Computed values

gas-phase oxidative addition Rh(EtCp)(CO) + CH4 → RhH(EtCp)(CH3)(CO) by ωB97X-D3(BJ) → molar entropy of the transition structure for elementary step 2 of 2 on the singlet PES relative to the separated reactants (298 K, 1 bar) -137.3 J/(mol K), ZPE correction to the TS enthalpy relative to the isolated reactants (singlet surface, step 2 of 2) 1.1 kJ/mol
the gas-phase ligand exchange Cu(dmap)2 + SiH2I2 → Cu(dmap)I + SiH2IOCH(CH2N(CH3)2)(CH3), dmap: 1-dimethylamino-2-propoxide by ωB97X-D3(BJ) → transition-state entropy at 298 K and 1 bar (relative to the separated reactants, doublet path) -202.7 J/(mol K), zero-point contribution to the transition-state enthalpy (relative to the separated reactants, doublet path) 7.2 kJ/mol
the gas-phase ligand exchange Cu(acac)2 + SiH2I2 → Cu(acac)I + SiH2IOC(CH3)(CHC(CH3)(O)), acac: acetylacetonate by ωB97X-D3(BJ) → transition-state entropy at 298 K and 1 bar (relative to the separated reactants, doublet path) -191.3 J/(mol K), zero-point contribution to the transition-state enthalpy (relative to the separated reactants, doublet path) 3.7 kJ/mol
homogeneous gas reaction in which SnH$_2$Cl$_2$ and AlH$_3$ swap ligands to yield SnH$_3$Cl and AlH$_2$Cl by ωB97X-D3(BJ) → ΔS‡ for the singlet path at 298 K and a pressure of 1 bar, referenced to separated reactants -145.9 J/(mol K), zero-point energy correction to the transition-state enthalpy relative to separated reactants, singlet pathway 10.2 kJ/mol
the gas-phase ligand exchange RuHCl3 + BH3 → RuH2Cl2 + BH2Cl by ωB97X-D3(BJ) (remark: a ground state's spin is unsure) → triplet-path TS entropy, step 2 of 2, at 298 K and 1 bar with respect to infinitely separated reactants -139.2 J/(mol K), zero-point contribution to the transition-state enthalpy relative to the separated reactants, triplet path, step 2 of 2 10.5 kJ/mol
gas-phase ligand exchange Ru(Me-amd)2(CO)2 + AlCl3 → Ru(Me-amd)Cl(CO)2 + Al(Me-amd)Cl2, Me-amd: N,N'-dimethylacetamidinate by ωB97X-D3(BJ) → molar entropy of the transition structure for elementary step 1 of 2 on the singlet PES relative to the separated reactants (298 K, 1 bar) -216.4 J/(mol K), ZPE correction to the TS enthalpy relative to the isolated reactants (singlet surface, step 1 of 2) 9.5 kJ/mol
oxidative addition reaction MoI$_4$ + Si$_2$H$_6$ → Mo(SiH$_3$)$_2$I$_4$ in the gas phase by ωB97X-D3(BJ) (ωB97X-V for some structures) (remark: spin-contaminated) → molar entropy of the transition structure for elementary step 1 of 2 on the singlet PES relative to the separated reactants (298 K, 1 bar) -179.8 J/(mol K), ZPE correction to the TS enthalpy relative to the isolated reactants (singlet surface, step 1 of 2) 6.3 kJ/mol
gas-phase ligand exchange MoO2(acac)2 + SiH3N(CH3)2 → MoO2(N(CH3)2)(acac) + SiH3OC(CH3)(CHC(CH3)(O)), acac: acetylacetonate by ωB97X-D3(BJ) → molar entropy of the transition structure for elementary step 2 of 2 on the singlet PES relative to the separated reactants (298 K, 1 bar) -210.4 J/(mol K), ZPE correction to the TS enthalpy relative to the isolated reactants (singlet surface, step 2 of 2) 8.9 kJ/mol